Computed values

harmonic transition-state theory on optB88-vdW//rev-vdW-DF2 predicts that the reaction AlH2(Cp)* → AlH2* + (Cp)* on Al-terminated RuAl(100) (remark: the same calculation in rev-vdW-DF2 missed its lab check on barriers) has a log10(k_1/s⁻¹), forward step, T = 200 °C of 5.4, a log10(k_1/s⁻¹), forward step, T = 300 °C of 6.7, a log10(k_1/s⁻¹), forward step, T = 400 °C of 7.6, a base-10 logarithm of the per-site reverse rate constant in s⁻¹ at 300 °C and unit coverages of 7.2 and a log10 of the reactive uptake coefficient per gas-surface collision at T = 300 °C of 0.0. harmonic transition-state theory on RPBE//rev-vdW-DF2 gives the reaction SiI2N(CH3)2* → SiIN(CH3)2* + I* on Si-terminated C49-TiSi2(021) (axes a < c < b) a log10(k_1/s⁻¹), forward step, T = 200 °C of 11.3, a log10(k_1/s⁻¹), forward step, T = 300 °C of 11.6, a log10(k_1/s⁻¹), forward step, T = 400 °C of 11.7 and a base-10 logarithm of the per-site reverse rate constant in s⁻¹ at 300 °C and unit coverages of 3.0. harmonic transition-state theory on RPBE//rev-vdW-DF2 gives the reaction SiCl3OH* → SiCl3* + OH* on Ru/Si-terminated CsCl-type RuSi(110) (remark: DFT didn't follow the whole path; the reactant is unbound in this method, so this means little) a log10(k_1/s⁻¹), forward step, T = 200 °C of 2.3, a log10(k_1/s⁻¹), forward step, T = 300 °C of 4.1 and a log10(k_1/s⁻¹), forward step, T = 400 °C of 5.3. harmonic transition-state theory on RPBE//rev-vdW-DF2 gives the elementary step CH3C(O)CHC(CH2)O* + * → CH2C(O)CHC(CH2)O* + H* on Ru(0001) a log10(k_1/s⁻¹), forward step, T = 200 °C of 10.9, a log10(k_1/s⁻¹), forward step, T = 300 °C of 11.2, a log10(k_1/s⁻¹), forward step, T = 400 °C of 11.4 and a base-10 logarithm of the per-site reverse rate constant in s⁻¹ at 300 °C and unit coverages of 6.9. harmonic transition-state theory on rev-vdW-DF2 predicts that CH3O(ads) → CH3(ads) + O(ads) on hexagonal MoSi2(10-11) (Si termination) (remark: this method missed its lab check on barriers) has a log10(k_1/s⁻¹), forward step, T = 200 °C of -4.1, a log10(k_1/s⁻¹), forward step, T = 300 °C of -1.0, a log10(k_1/s⁻¹), forward step, T = 400 °C of 1.2 and a base-10 logarithm of the per-site reverse rate constant in s⁻¹ at 300 °C and unit coverages of -8.9. harmonic transition-state theory on RPBE//rev-vdW-DF2 gives the reaction Mo((CH3)3CN)2Cl2* + BH2* → Mo((CH3)3CN)2Cl* + BH2Cl* on Mo(110) a log10 of the forward rate constant in site⁻¹ s⁻¹ at 200 °C and unit coverages of -1.6, a log10 of the forward rate constant in site⁻¹ s⁻¹ at 300 °C and unit coverages of 0.8, a log10 of the forward rate constant in site⁻¹ s⁻¹ at 400 °C and unit coverages of 2.5 and a base-10 logarithm of the per-site reverse rate constant in s⁻¹ at 300 °C and unit coverages of 7.5. harmonic transition-state theory on RPBE//rev-vdW-DF2 gives the elementary step *Al(N(CH3)2) → *Al + *N(CH3)2 on the Al termination of Al3Ti(110) a log10(k_1/s⁻¹), forward step, T = 200 °C of 8.0, a log10(k_1/s⁻¹), forward step, T = 300 °C of 9.0, a log10(k_1/s⁻¹), forward step, T = 400 °C of 9.7 and a base-10 logarithm of the per-site reverse rate constant in s⁻¹ at 300 °C and unit coverages of 7.2. harmonic transition-state theory on RPBE//rev-vdW-DF2 gives the reaction SiH* → H* + Si* on Si-terminated HfSi(210) (axes b < c < a) a log10(k_1/s⁻¹), forward step, T = 200 °C of 10.1, a log10(k_1/s⁻¹), forward step, T = 300 °C of 10.7, a log10(k_1/s⁻¹), forward step, T = 400 °C of 11.1 and a base-10 logarithm of the per-site reverse rate constant in s⁻¹ at 300 °C and unit coverages of 9.7. harmonic transition-state theory on rev-vdW-DF2 gives the elementary step CHCHCHO* + * → CHCHCH* + O* on Cu(111) (remark: this method missed its lab check on barriers) a log10(k_1/s⁻¹), forward step, T = 200 °C of -3.4, a log10(k_1/s⁻¹), forward step, T = 300 °C of -0.6, a log10(k_1/s⁻¹), forward step, T = 400 °C of 1.3 and a base-10 logarithm of the per-site reverse rate constant in s⁻¹ at 300 °C and unit coverages of 5.4. harmonic transition-state theory on rev-vdW-DF2 gives the elementary step CH3Cl* + * → CH3* + Cl* on Co(0001) (remark: this method missed its lab check on barriers) a log10(k_1/s⁻¹), forward step, T = 200 °C of 9.0, a log10(k_1/s⁻¹), forward step, T = 300 °C of 9.8, a log10(k_1/s⁻¹), forward step, T = 400 °C of 10.4, a base-10 logarithm of the per-site reverse rate constant in s⁻¹ at 300 °C and unit coverages of -4.3 and a log10 of the reactive uptake coefficient per gas-surface collision at T = 300 °C of -1.4. harmonic transition-state theory on rev-vdW-DF2 predicts that the reaction CH3O* + NH3* → CH3OH* + NH2* on N-terminated ε-TaN(10-11) (remark: this method missed its lab check on barriers) has a log10 of the forward rate constant in site⁻¹ s⁻¹ at 200 °C and unit coverages of -1.2, a log10 of the forward rate constant in site⁻¹ s⁻¹ at 300 °C and unit coverages of 1.1, a log10 of the forward rate constant in site⁻¹ s⁻¹ at 400 °C and unit coverages of 2.8 and a base-10 logarithm of the per-site reverse rate constant in s⁻¹ at 300 °C and unit coverages of 6.3. harmonic transition-state theory on optB88-vdW//rev-vdW-DF2 predicts that the splitting of CHCHCC* into C2H2* and C2* on the CoSi2(111) surface with silicon as the outermost layer (remark: the same calculation in rev-vdW-DF2 missed its lab check on barriers) has a log10(k_1/s⁻¹), forward step, T = 200 °C of 2.0, a log10(k_1/s⁻¹), forward step, T = 300 °C of 3.9, a log10(k_1/s⁻¹), forward step, T = 400 °C of 5.3 and a base-10 logarithm of the per-site reverse rate constant in s⁻¹ at 300 °C and unit coverages of 4.7. harmonic transition-state theory on RPBE//rev-vdW-DF2 predicts that the reaction CH3CH(CH3)OH* → CH3CH(CH3)O* + H* on Al-terminated γ-TiAl(110) has a log10(k_1/s⁻¹), forward step, T = 200 °C of 8.6, a log10(k_1/s⁻¹), forward step, T = 300 °C of 9.4, a log10(k_1/s⁻¹), forward step, T = 400 °C of 9.9, a base-10 logarithm of the per-site reverse rate constant in s⁻¹ at 300 °C and unit coverages of 1.3 and a log10 of the reactive uptake coefficient per gas-surface collision at T = 300 °C of -5.2. harmonic transition-state theory on optB88-vdW//rev-vdW-DF2 gives the reaction Al(N(CH3)2)(dmap)* → Al(N(CH3)2)* + dmap* on Al-terminated θ-CuAl2(001) (dmap: 1-dimethylamino-2-propoxide) (remark: the same calculation in rev-vdW-DF2 missed its lab check on barriers) a log10(k_1/s⁻¹), forward step, T = 200 °C of -1.7, a log10(k_1/s⁻¹), forward step, T = 300 °C of 0.9, a log10(k_1/s⁻¹), forward step, T = 400 °C of 2.7 and a base-10 logarithm of the per-site reverse rate constant in s⁻¹ at 300 °C and unit coverages of 1.1. harmonic transition-state theory on r2SCAN+rVV10//rev-vdW-DF2 gives C–B bond scission in BC* to give C* and B* on Si-terminated TaSi2(10-12) (remark: the same calculation in rev-vdW-DF2 missed its lab check on barriers) a log10(k_1/s⁻¹), forward step, T = 200 °C of -4.5, a log10(k_1/s⁻¹), forward step, T = 300 °C of -1.4 and a log10(k_1/s⁻¹), forward step, T = 400 °C of 0.7. harmonic transition-state theory on r2SCAN+rVV10//rev-vdW-DF2 gives the elementary step cyclo[C(CHCH3)CHCHCHCH]* → cyclo[C(CHCH2)CHCHCHCH]* + H* on the Al/Ir-terminated IrAl(110) surface (remark: the same calculation in rev-vdW-DF2 missed its lab check on barriers) a log10(k_1/s⁻¹), forward step, T = 200 °C of 8.2, a log10(k_1/s⁻¹), forward step, T = 300 °C of 8.9, a log10(k_1/s⁻¹), forward step, T = 400 °C of 9.4, a base-10 logarithm of the per-site reverse rate constant in s⁻¹ at 300 °C and unit coverages of 3.9 and a log10 of the reactive uptake coefficient per gas-surface collision at T = 300 °C of 0.0.